First-principles data

Ba4AgP (space group #123) by DFT-r2SCAN => R(450 nm) 37 %, R(550 nm) 23 %, R(633 nm) 19 %, R(650 nm) 18 %
La3IrPt2Zn3 (space group #189) by DFT-r2SCAN => heat of formation -0.87 eV/atom
Tl2MnGeBr6 (space group #148) by r²SCAN+U+rVV10 => Br quadrupolar coupling constant CQ (absolute value) 159 MHz, highest nuclear quadrupole resonance frequency of bromine 79.9 MHz
MgPt2Sn2 (space group #12) by DFT-r2SCAN => hyperbolic bandwidth 0.00 eV, absorptive part ε2 of the interband dielectric function averaged from 800 to 2500 nm 20